{"compound": "electron-induced dipolar dissociation of gaseous MnO(OH)2 into O⁻ and Mn(OH)2⁺", "method": "ωB97M-V//ωB97X-D3(BJ)", "remark": "not checked against measurements; unsure, as CCSD(T) disagrees", "0 K thermochemical limit for the reaction [eV]": 10.66}
{"compound": "a regular Ga-O bond near the interface of amorphous HfO2 on amorphous InGa3Zn2O8", "system": "2.2 Å into the amorphous InGa3Zn2O8 from interface 1, total charge 0, reaction: Ga-O + HF → Ga-F + H-O", "method": "r2SCAN+rVV10", "remark": "one path at one site in one model; the bonds that change differ from those named; an end point may not be fully relaxed; the path dips below its start; the path dips below its end; the products have a lower arrangement; not checked against measurements", "reaction energy (negative = exothermic) [eV]": 0.21}
{"compound": "thermally activated atomic layer deposition of CoSi2 on the Si termination of CoSi2(111) by alternating exposure to Co[MeC(NiPr)2]2 and then SiH2Cl2", "system": "doses: 10 Pa for 2 s then 100 Pa for 10 s, with 5 s purges, iPr-amd: N,N'-diisopropylacetamidinate", "method": "a mean-field microkinetic model on rev-vdW-DF2 (worse than guessing on published processes)", "remark": "this model missed its lab check; growth from the precursor alone may be false; the precursor already loosens a ligand as it lands; the model has no sink for the precursor's carbon, so any that stays limits growth; some by-products' volatility is assumed; saturation is unsure, as dense layers rebuild the surface; self-limited growth, with solid Si3N4 favoured; the amount may depend on the film's assumed reach; growth that counts as self-limited may still rise with the dose", "net per-cycle Co growth at 400 °C [atoms/nm²]": 11, "net per-cycle Si growth at 400 °C [atoms/nm²]": 20}
{"compound": "disordered RuO2/Ru(0001) with 3.8 OH nm⁻², a stand-in for ruthenium's native oxide", "system": "reaction HfCl4 → HfCl3* + Cl* at a full inhibitor layer of aniline (bound by aniline + OH* → C6H6N* + H2O; 3.8 per nm²), 10 Pa gas pressure, 1.57 nm² cell", "method": "transition-state theory on optB88-vdW//r2SCAN+rVV10", "remark": "not checked against measurements; from a constrained structure, not a true saddle; its electronic state is in doubt; one patch of a glass that a learned potential made; other bonds change too; the product can fall back, so it assumes a further step that takes 1 s; the top may be a constrained point on the way into the layer; with estimated vibrations", "lg(r_net / s⁻¹) per site, competing pathways excluded, T = 150 °C": -12.1, "lg(r_net / s⁻¹) per site, competing pathways excluded, T = 250 °C": -10.1, "lg(r_net / s⁻¹) per site, competing pathways excluded, T = 350 °C": -10.1}
{"compound": "MoSn2", "space_group": "P6222", "system": "r2SCAN structure", "method": "r2SCAN with spin–orbit coupling", "product of bulk resistivity and electron mean free path for current along a, with constant mean free path [×10⁻¹⁶ Ω m²]": 24.1, "resistivity–mean free path product for transport along c, constant-λ approximation [×10⁻¹⁶ Ω m²]": 62.3, "resistivity-mean free path product ρλ in the constant-λ approximation (from the orientationally averaged conductivity) [×10⁻¹⁶ Ω m²]": 30.3}
{"compound": "am-InGaZnO4 with a surface OH concentration of 6.9 per nm²", "system": "N atom (in C6H18N3Ti; bonded to 2 C and Ti; one of 2 alike) of the adsorbed product of the step O-H* + Ti(NMe2)4 → O-Ti(NMe2)3* + HNMe2, coverage = 0.86/nm2", "method": "PBEsol ΔSCF on r2SCAN+rVV10 geometries", "remark": "its lab check passed, but had no case like this; one small patch, and a learned potential made the glass; the surface is metastable, as it has a lower form; the product may have lower forms", "N 1s XPS binding energy referred to the vacuum level of the surface before adsorption and calibrated to a single measured peak [eV]": 402.26}
{"compound": "P in place of one N atom 2.1 Å below the TiN(100) surface", "method": "rev-vdW-DF2", "remark": "this method missed its lab check on pure metals", "substitution energy (P taken from gaseous PH3 minus 3/2 H2, N returned to gaseous NH3 minus 3/2 H2) [eV]": 3.37, "energy change on moving the impurity to this site from an equivalent site 4.3 Å below the surface [eV]": -0.08}
{"compound": "gas-phase reaction GeH3Ph → GeH2 + C6H6", "method": "ωB97M(2)//PBE0-D3(BJ)", "remark": "not checked against measurements", "one-step enthalpy of the transition state relative to the reactants at 298 K [kJ mol⁻¹]": 242.9}
{"compound": "Ca", "space_group": "Im-3m", "system": "r2SCAN structure", "method": "LAK", "remark": "the lattice has imaginary phonons at 295 K in one or more functionals", "Sharvin conductance per unit area through the (001) plane [×10¹⁵ S/m²]": 0.714, "Sharvin conductance per unit area through the (110) plane [×10¹⁵ S/m²]": 0.698, "Sharvin conductance per unit area through the (111) plane [×10¹⁵ S/m²]": 0.675}
{"compound": "Ti-doped Al Σ5 (310)[001] symmetric tilt grain boundary (fcc)", "system": "areal solute density 1/1.01 nm⁻²", "method": "RPBE", "remark": "the same calculation in r2SCAN missed its lab check; may depend on the cell's size", "energy change on moving the solute from a substitutional site in bulk Al to the most stable segregation site [eV]": 0.06}
{"compound": "the gas-phase dissociative electron attachment e⁻ + PFBr2 → PFBr + Br⁻", "method": "r2SCAN-D4//ωB97X-D3(BJ)", "remark": "not checked against measurements", "0 K thermochemical limit for the reaction [eV]": -0.53}
{"compound": "amorphous SiCN:H with a hydrogen content of 39 at.% (simulation cell Si36N22C28H54)", "system": "reaction Si-CH3 + H2O → Si-OH + CH4 of one molecule with one Si-CH3 bond, attack at the Si of one SiN2C2 unit, 1.86 Å bond taken as typical, leaving C attached to 3 H and 1 Si at 110°, 110° and 113° to this bond", "method": "transition-state theory on r2SCAN+rVV10", "remark": "not checked against measurements; the glass is a bond-switching model; no tunnelling or back reaction", "log10 of the attempt frequency in s⁻¹ at 25 °C, including the zero-point energy factor": 13.0, "log10 of the rate constant in s⁻¹ from the pre-reaction complex at 400 °C": -4.8, "base-10 logarithm of the per-bond reaction rate in s⁻¹ under equilibrium with the gas phase (p = 1 bar, T = 400 °C)": -7.9, "log10 of the attempt frequency in s⁻¹ at 400 °C, including the zero-point energy factor": 12.0, "log10 of the rate constant in s⁻¹ from the pre-reaction complex at 900 °C": 2.1, "base-10 logarithm of the per-bond reaction rate in s⁻¹ under equilibrium with the gas phase (p = 1 bar, T = 900 °C)": -2.3}
{"compound": "clean Si(111)-2×2 with adatoms", "system": "reaction SiH2Cl2(g) → SiHCl2* + H* (dissociative adsorption; SiHCl2 goes to the Si adatom and H to the Si rest atom) at an adatom and the nearest rest atom (bare Si and bare Si), 1.54 nm² cell", "method": "transition-state theory on rev-vdW-DF2//r2SCAN+rVV10", "remark": "r2SCAN+rVV10 missed its lab check on barriers", "log k (base 10, s⁻¹) referenced to the adsorbed state, T = 800 °C": 9.7, "log k (base 10, s⁻¹) referenced to the adsorbed state, T = 1000 °C": 10.1}
{"compound": "OH neutral loss (GeH(OH)⁻ → GeH⁻, gas phase)", "method": "ωB97M-V//ωB97X-D3(BJ)", "remark": "not checked against measurements", "dissociation energy at 0 K [eV]": 3.70}
{"compound": "wurtzite AlN with Be on 12.5% of the cation sites and Sn on 12.5% of the cation sites", "system": "stress-free, one quasi-random Al36Be6Sn6N48 cell", "method": "r2SCAN+rVV10", "effective coordination number around N": 3.9, "average bond length l_av of N [Å]": 1.897}
{"compound": "otherwise H-passivated Si(110) surface", "system": "reaction SiH2CH3* + H* → SiH2* + CH4(g) (elimination from an adsorbed fragment; the group's CH3 leaves with the other site's H) at two bonded surface atoms (Ge-SiH2CH3 and Ge-H), 1.25 nm² supercell", "method": "transition-state theory on r2SCAN+rVV10", "remark": "not checked against measurements", "log10 of the rate constant of crossing the barrier in s⁻¹ (from the start of the path, 400 °C)": -5.3, "log10 of the rate constant of crossing the barrier in s⁻¹ (from the start of the path, 600 °C)": -1.0, "log10 of the rate constant of crossing the barrier in s⁻¹ (from the start of the path, 800 °C)": 1.8, "log10 of the rate constant of crossing the barrier in s⁻¹ (from the start of the path, 1000 °C)": 3.6}
{"compound": "CH3CHC surface species on an Al3Ti(110) slab with aluminum termination", "method": "r2SCAN+rVV10//rev-vdW-DF2", "remark": "the same calculation in rev-vdW-DF2 missed its lab check", "reaction energy of formation from gaseous CH4 and gaseous H2 [eV]": 3.25}
{"compound": "solution equilibrium [Ce(H2O)8]^3+ + HO2^- <=> [Ce(HO2)(H2O)6]^2+ + 2 H2O with water as the solvent", "system": "ligand, in any protonation state: peroxide", "method": "ωB97M-V/SMD//B3LYP-D4 with no outer waters", "remark": "this method missed its lab check; the method's mean absolute error on like measurements is 8.1 log units", "log₁₀ K_bind (25 °C)": 13.5, "Δ_rG° at 25 °C [kJ mol⁻¹]": -77.3}
{"compound": "XeF2/C54-TiSi2(001) adsorption system with a bare substrate", "system": "coverage 0.64 per nm², reacted: split into Xe (on Ti) and 2 × F (on Ti), 2 Xe-F bonds opened", "method": "optB88-vdW", "remark": "not checked against measurements; the thin slab distorts; the surface is metastable, as it has a lower form", "reactive chemisorption energy, gas-phase reference (negative = exothermic) [eV]": -8.64}
{"compound": "Hf0.5Zr0.5O2:Ti (6.25 cat%) in the monoclinic P21/c phase", "system": "coherent with the (001) plane of the polar phase at +2% biaxial strain, in its own most stable orientation, one SQS supercell (Hf15Zr15Ti2O64)", "method": "r2SCAN+rVV10", "mean net Bader charge of Ti [e]": 2.35, "mean net Bader charge of Hf [e]": 2.72, "mean net Bader charge of Zr [e]": 2.68, "mean net Bader charge of O [e]": -1.34}
{"compound": "SiBr2I2 surface species on a NbSi2(10-12) slab with silicon termination", "method": "detailed balance with unit sticking on rev-vdW-DF2", "remark": "this method missed its lab check on binding energies", "base-10 logarithm of the desorption rate constant in s⁻¹ at 200 °C": 9.8, "base-10 logarithm of the desorption rate constant in s⁻¹ at 300 °C": 11.0, "base-10 logarithm of the desorption rate constant in s⁻¹ at 400 °C": 11.9}
{"compound": "reaction Ir(acac)* + O* → Ir* + CH3C(O)2CHC(CH3)O* on Ir(111)", "system": "acac: acetylacetonate", "method": "harmonic transition-state theory on rev-vdW-DF2", "remark": "this method missed its lab check on barriers; the saddle is only one stage's, and another may be higher; DFT didn't follow the whole path", "base-10 logarithm of the per-site forward rate constant in s⁻¹ at 200 °C and unit coverages": -4.0, "base-10 logarithm of the per-site forward rate constant in s⁻¹ at 300 °C and unit coverages": -0.9, "base-10 logarithm of the per-site forward rate constant in s⁻¹ at 400 °C and unit coverages": 1.3, "log10(k_rev/s⁻¹) at 300 °C, per site at unit coverages": 6.0}
{"compound": "amorphous SiO2 with 4.1 OH per nm²", "system": "reaction O-[C3H9Si]* + MoOCl4 → O-MoOCl3* + [C3H9Si]Cl at a full inhibitor layer of (dimethylamino)trimethylsilane (bound by SiMe3(NMe2) + H* → SiC3H9* + C2H7N; 2.8 per nm²), less one molecule per cell,, 1.45 nm² cell", "method": "optB88-vdW//r2SCAN+rVV10", "remark": "not checked against measurements; from a constrained structure, not a true saddle; one patch of a glass that a learned potential made; the slab has a lower form", "E_TS − E(separated reactants) [eV]": 1.19, "reaction barrier from the adsorbed state [eV]": 2.00}
{"compound": "zinc-blende boron nitride", "system": "O at the N position, M_tot = 1 μ_B at q = 0, M_tot = 0 μ_B at q = -1", "method": "DD-r2SCAN + one-dimensional multiphonon theory with HSE06 coupling", "remark": "one charge is never the lowest (negative U); such values missed their lab check badly, and real capture can be far faster", "σ_n(T = 300 K) for direct multiphonon capture of an electron at a defect of charge 0 [cm²]": 1.1e-14}
{"compound": "monoclinic HfO2", "space_group": "P21/c", "system": "interstitial H next to interstitial O, charge +1, at a 3-fold site of O, C1 symmetry, local vibrational mode: the 2nd highest of 4, a bend or wag of H across its bond to O", "method": "r²SCAN", "¹⁶O → ¹⁸O isotope shift of the harmonic frequency for an O atom 0.97 Å from the defect H atom [cm⁻¹]": -4.0}
{"compound": "gallium nitride", "system": "Ta at the Ga position, ground-state configuration in each charge state", "method": "DD-r2SCAN", "remark": "not checked against measurements", "lowest eigenvalue of the elastic dipole tensor in charge state +1, with the Fermi level at the VBM (positive for lattice expansion) [eV]": 2.8, "second-largest principal value of the elastic dipole tensor P_ij at q = +1 with the Fermi level at the valence band edge (positive sign for expansion) [eV]": 8.9, "elastic dipole tensor, max. principal value (q = +1, E_F at VBM, > 0 for expansion) [eV]": 12.1}
{"compound": "amorphous Al2O3 film surface with an areal OH density of 7.2/nm²", "system": "reaction Mo(CO)6 → Mo(CO)5* + CO at a full inhibitor layer of 1,2,4-triazole (bound by triazole + OH* → C2H2N3* + H2O; 2.7 per nm²), less one molecule per cell,, 10 Pa gas pressure, 1.11 nm² cell", "method": "transition-state theory on r2SCAN+rVV10", "remark": "not checked against measurements; one patch of a glass that a learned potential made; the slab has a lower form; with estimated vibrations", "Arrhenius activation energy of the reaction from the adsorbed state at 250 °C [eV]": 1.24, "log10 of the prefactor of the reaction from the adsorbed state in s⁻¹ at 250 °C": 12.3, "log10 of the forward rate constant from the adsorbed state (s⁻¹) at 250 °C": 0.3, "log10 of the rate constant of the reverse reaction in s⁻¹ at 250 °C": 7.0, "log10 of the reaction probability per impingement at T = 250 °C": -10.9}
{"compound": "gas-phase dissociation BH2(OMe)⁺ → BH2 + OCH3⁺ (rearranged)", "method": "ωB97M-V//ωB97X-D3(BJ)", "remark": "not checked against measurements", "dissociation energy at 0 K [eV]": 2.89}
{"compound": "β-silicon nitride", "system": "interstitial Si, M_tot = 0 μ_B at q = +2, M_tot = 1 μ_B at q = +1", "method": "r²SCAN", "total mass-weighted distortion ΔQ (+2/+1) [amu^½ Å]": 2.34, "largest atomic displacement between the +2 and +1 charge states [Å]": 0.36}
{"compound": "a-InGaZnO (In:Ga:Zn = 4:1:1)", "system": "In atom (with a share of the trapped electrons; neighbours O at 2.13, 2.14, 2.18 and 2.49 Å; nearest metal In at 2.82 Å; 5.17 Å from the defect) at interstitial H (charge -1; as a hydroxyl; nearest metals In at 2.4 Å, Zn at 2.5 Å, In at 2.5 Å, In at 2.8 Å and In at 2.9 Å)", "method": "r2SCAN ΔSCF", "remark": "not checked against measurements; a learned potential made the glass; metals trap two of the electrons, and in HSE06 such forms are almost never as stable as charge +1; includes a lasting rearrangement of the glass; without the cell's charged background, about 0.2 eV higher per unit of positive charge", "core-electron binding energy shift ΔCEBE of In 3d from the In mean in the defect-free film [eV]": -0.35}
{"compound": "cubic diamond (carbon)", "system": "Ni at a substitutional site, defect charge -1, spin magnetic moment 3 μ_B", "method": "r²SCAN", "d(Ni–C) for the 4 closest C atoms [Å]": 1.77, "k_stretch(Ni–C) for the 4 nearest C atoms [eV/Å²]": 22.9}
{"compound": "isolated Y atom on unsupported graphene with a divacancy whose rim has 4 C sites occupied by O", "system": "adsorbed state, 70-atom supercell of the sheet", "method": "r2SCAN+rVV10", "electron work function at the surface on the atom's side [eV]": 4.34}